Computed values

KPaN₂ (space group R3̄m, No. 166); r²SCAN; per-atom electron population of the occupied K(3p) states 6.0; mean energy of the filled potassium 3p states measured from the valence band edge -13.96 eV; per-atom electron population of the occupied Pa(6d) states 2.0; mean energy of the filled protactinium 6d states measured from the valence band edge -2.25 eV; per-atom electron population of the occupied Pa(5f) states 1.6; mean energy of the filled protactinium 5f states measured from the valence band edge -1.05 eV
Ca₃Pd₃Tl₂Pb (space group Amm2, No. 38); r²SCAN; per-atom electron population of the occupied Pd(4d) states 9.5; palladium 4d band centre (filled states only, Fermi level at zero) -2.88 eV; per-atom electron population of the occupied Tl(6s) states 1.6; thallium 6s band centre (filled states only, Fermi level at zero) -6.68 eV; per-atom electron population of the occupied Tl(6p) states 2.4; thallium 6p band centre (filled states only, Fermi level at zero) -2.13 eV
V2O3F (space group C2); r2SCAN+U; per-atom electron population of the occupied V(3d) states 3.0; mean energy of the filled vanadium 3d states measured from the valence band edge -3.04 eV; per-atom electron population of the occupied O(2p) states 4.9; mean energy of the filled oxygen 2p states measured from the valence band edge -4.23 eV; per-atom electron population of the occupied F(2p) states 5.6; mean energy of the filled fluorine 2p states measured from the valence band edge -6.04 eV
La₄PdAg (space group P4/mcc, No. 124); r²SCAN; per-atom electron population of the occupied Ag(4d) states 9.7; silver 4d band centre (filled states only, Fermi level at zero) -5.20 eV
Ag₂CoF₆ (space group P4₂/mnm, No. 136); r2SCAN+U; per-atom electron population of the occupied Ag(4d) states 9.6; silver 4d band centre (filled states only, Fermi level at zero) -1.88 eV; per-atom electron population of the occupied Co(3d) states 6.6; cobalt 3d band centre (filled states only, Fermi level at zero) -5.78 eV; per-atom electron population of the occupied F(2p) states 5.7; fluorine 2p band centre (filled states only, Fermi level at zero) -4.09 eV
Y₁₂Co₆Pb (space group Im3̄, No. 204); r²SCAN; per-atom electron population of the occupied Y(4d) states 2.1; yttrium 4d band centre (filled states only, Fermi level at zero) -1.48 eV; per-atom electron population of the occupied Co(3d) states 7.9; cobalt 3d band centre (filled states only, Fermi level at zero) -1.77 eV; per-atom electron population of the occupied Pb(6s) states 1.5; lead 6s band centre (filled states only, Fermi level at zero) -8.79 eV
C₁₈H₂₈CuN₆O₁₀ (space group P1̄, No. 2); r2SCAN+rVV10; per-atom electron population of the occupied C(2p) states 2.7; mean energy of the filled carbon 2p states measured from the valence band edge -6.19 eV; per-atom electron population of the occupied O(2p) states 4.6; mean energy of the filled oxygen 2p states measured from the valence band edge -4.63 eV
TlBiHgTe₃ (space group Cmcm, No. 63); r2SCAN+rVV10; per-atom electron population of the occupied Tl(6s) states 1.9; mean energy of the filled thallium 6s states measured from the valence band edge -4.80 eV; per-atom electron population of the occupied Tl(6p) states 1.1; per-atom electron population of the occupied Bi(6s) states 2.0; mean energy of the filled bismuth 6s states measured from the valence band edge -10.65 eV; per-atom electron population of the occupied Bi(6p) states 2.6